Computed values

With HSE06, we obtain for a complex of interstitial C and an interstitial F atom (C_i–F_i) in 4H-SiC (4H polytype, charge -2, spin 1/2, about Cs symmetry, nucleus: C with 4 Si at 1.86 to 1.95 Å, 2.74 Å from the atom with the most spin, mean of 2 alike) a smallest-magnitude principal value of the ¹³C hyperfine tensor of 10.3 MHz, an intermediate-magnitude principal value of the ¹³C hyperfine tensor of 10.4 MHz, a principal ¹³C hyperfine coupling constant of largest magnitude of 14.6 MHz and a core-polarization contribution to the ¹³C isotropic hyperfine coupling constant of -1.00 MHz.

Calculations on substitutional F (F_C) in diamond (C) (charge -2, spin 1/2, about Cs symmetry, nucleus: C with 4 C at 1.48 to 1.56 Å, 1.48 Å from the atom with the most spin, mean of 2 alike) with HSE06 yield a smallest-magnitude principal value of the ¹³C hyperfine tensor of -21.4 MHz, an intermediate-magnitude principal value of the ¹³C hyperfine tensor of -23.8 MHz, a principal ¹³C hyperfine coupling constant of largest magnitude of -24.8 MHz and a core-polarization contribution to the ¹³C isotropic hyperfine coupling constant of 3.05 MHz.